Calculations on monoclinic Ti₂NiCu (P2₁/m, no. 11) with EAM (force field) yield a bulk modulus B of 114 GPa.

Calculations on tetragonal PbSn₄Se₅ (I4/mmm, no. 139) (-1.6% isotropic strain within the (001) plane) with PBEsol yield an E(ε) − E(0) of 7.035 meV/atom and an avg. in-plane stress (+ = tension) of -2.706 GPa.

Calculations on B33 CuZr (uniaxial [001] strain of +2%) with MEAM (force field) (remark: doubtful: it relaxed to a cell whose proportions differ from the given one's by over 8%) yield an E(ε) − E(0) of 1.701 meV/atom and a σ_uniaxial (tensile > 0) of 1.584 GPa.

With PET-MAD-S 1.6 (machine-learned potential), we obtain for spinel CdGa₂O₄ (uniaxial [110] strain of +2%) an E(ε) − E(0) of 2.031 meV/atom and a σ_uniaxial (tensile > 0) of 2.895 GPa.

Calculations on trigonal Sn₃SiGe₅C₉ (P31m, no. 157) ((0001) in-plane biaxial strain of +2%, no out-of-plane cell relaxation) with PBEsol yield a hole effective mass (harmonic mean over directions) of 0.335 m0 and an avg. in-plane stress (+ = tension) of 7.682 GPa.

Calculations on Zr2S3Se (P3m1) with PBE0@PBE yield a calculated band gap Eg of 2.01 eV.

Calculations on monoclinic Ga₃Al₃N₂P₄ (Cm, no. 8) (-1.6% isotropic strain within the (010) plane) with SevenNet-0+D3(BJ) (machine-learned potential) yield an E(ε) − E(0) of 3.633 meV/atom and an avg. in-plane stress (+ = tension) of -2.025 GPa.

Experimentally, SrF2 (Fm-3m) has a bulk modulus of 69.1 GPa (isothermal, piston-cylinder compression). With PBEsol+D3(BJ), we obtain for cubic SrF₂ (Fm3̄m, no. 225) a bulk modulus B of 84 GPa.

Calculations on trigonal SnWS₃Se (P3m1, no. 156) (-1% isotropic strain within the (0001) plane) with HSE03 yield a calculated band gap Eg of 0.30 eV.

When unstrained Cu2ZnGeTe4 (stannite, I-42m) is measured, the density is 6.067 g/cm³ (300 K, X-ray). With r²SCAN, we obtain for tetragonal Cu₂ZnGeTe₄ (I4̄, no. 82) (+1.6% isotropic strain within the (001) plane) a unit cell dimension a of 6.118 Å, a c-axis lattice parameter of 11.78 Å, a D_calc of 5.842 g/cm³, an average nearest-neighbor distance of 2.591 Å, a minimum distance from Zn to its nearest neighbors of 2.648 Å and a maximum first-shell bond length around zinc of 2.648 Å.

With HSE06, we obtain for Hg2SSe (P3m1) (+2.4% biaxial strain in the (0001) plane, other dimensions held) a calculated band gap Eg of 0.00 eV.

Calculations on rhombohedral AgCu₂Ti₂ (R3m, no. 160) with EAM (force field) yield a G_VRH of 32.41 GPa, an aggregate Young's modulus Y (VRH) of 87.83 GPa, a single-crystal elastic constant C11 of 164.3 GPa, a single-crystal elastic constant C12 of 79.45 GPa, a single-crystal elastic constant C13 of 63.03 GPa and a single-crystal elastic constant C33 of 170.2 GPa.